C7 Ge1 Si8 (No. 6), In on the Si site (In$_{\mathrm{Si}}$) (site 1 of 8), 1 in 16 by rVV10 (remark: doubtful: it includes the strain energy of another functional's geometry) => substitution energy E$_{sub}$ 0.85 eV
Ag2 O2 Sr1 (No. 141) by MACE-MPA-0 (machine-learned potential) => ΔE$_f$ -1.26 eV atom⁻¹